rev-vdW-DF2//r2SCAN+rVV10 run on bare TiN(100), reaction [C7H6O]* + Ru(tmm)(CO)3 → [C7H6O]Ru(tmm)(CO)2* + CO (Ru(tmm)(CO)3 = tricarbonyl(trimethylenemethane)ruthenium) at a full inhibitor layer of benzaldehyde (bound by benzaldehyde → benzaldehyde*; 2.2 per nm²), 1.78 nm² cell (remark: not checked against measurements; its electronic state is in doubt; other bonds change too) finished: energy of the adsorbed products relative to the separated reactants = 0.84 eV, energy of the separated products relative to the separated reactants = 0.96 eV